Calculated properties

Within transition-state theory on RPBE//r2SCAN+rVV10, the reaction O-H* + SiHCl3 → O-SiCl3* + H2 (first ligand exchange) on (101) face of α-cristobalite (SiO<sub>2</sub>) bearing 4.9 single silanols (≡Si–OH) per square nanometre (1.63 nm² cell) (remark: r2SCAN+rVV10 missed its lab check on barriers) is found to have a lg(r/s⁻¹) per vacant site for reaction from the gas phase at 100 °C and 1 Torr of -22.2, a lg(r/s⁻¹) per vacant site for reaction from the gas phase at 200 °C and 1 Torr of -17.3, a lg(r/s⁻¹) per vacant site for reaction from the gas phase at 300 °C and 1 Torr of -14.2 and a lg(r/s⁻¹) per vacant site for reaction from the gas phase at 400 °C and 1 Torr of -11.9. The reaction SiHCl3(g) → SiHCl2* + Cl* (dissociative adsorption) at two neighbouring rebonded atoms at a step's foot (bare Si and bare Si) on otherwise H-terminated Si(001)-(2×1) with rebonded SB steps (4.73 nm² cell) was studied in transition-state theory on r2SCAN+rVV10 (remark: this method missed its lab check on barriers; a barrierless path may exist; a lower path may exist), where its log rate (base 10, s⁻¹ per free site) with the gas at 1 Torr as the initial state, at 400 °C equals 1.3, its log rate (base 10, s⁻¹ per free site) with the gas at 1 Torr as the initial state, at 600 °C equals 1.5, its log rate (base 10, s⁻¹ per free site) with the gas at 1 Torr as the initial state, at 800 °C equals 1.7, its log rate (base 10, s⁻¹ per free site) with the gas at 1 Torr as the initial state, at 1000 °C equals 1.9, its log10 of the rate constant in s⁻¹ from the adsorbed state at 400 °C equals 9.7 and its log10 of the rate constant in s⁻¹ from the adsorbed state at 600 °C equals 10.3.